an m-HfO2 (-111) slab in vacuum (P21/c, 6 cation layers) (adsorbate-free, 2 Nd substituted for Hf and 1 O removed per 44 Å² cell, Nd one cation layer below the outermost) was studied in r2SCAN on r2SCAN+rVV10 geometries (remark: not checked against measurements; includes a move of the O vacancy to the surface), where its solution energy (taking up hexagonal Nd2O3 and giving off monoclinic HfO2) equals 0.564 eV per Nd and its change on doping in the vacuum-level step (face near the dopants minus far face) equals -0.10 eV. a free-standing rutile (P42/mnm) TiO2(110) slab with 6 cation layers ((2×1) slab cell, clean, 2 Nd-for-Ti substitution and 1 V_O per 38 Å² surface unit cell, dopants at the slab centre) was studied in PBEsol on r2SCAN+rVV10 geometries (remark: not checked against measurements), where its solution energy (taking up hexagonal Nd2O3 and giving off rutile TiO2) equals 0.470 eV per Nd and its magnitude of the change on doping in the vacuum-level step equals 0.45 eV. Within r2SCAN+rVV10, an m-Hf0.5Zr0.5O2 (-111) slab in vacuum (P21/c, 6 cation layers) (layer-ordered Hf/Zr, no adsorbates, 2 Nd on Hf sites with 1 O vacancy per 44 Å² cell, dopants in the middle layers) (remark: not checked against measurements) is found to have a solution energy (taking up hexagonal Nd2O3 and giving off monoclinic HfO2) of 0.865 eV per Nd and a magnitude of the change on doping in the vacuum-level step of 0.36 eV.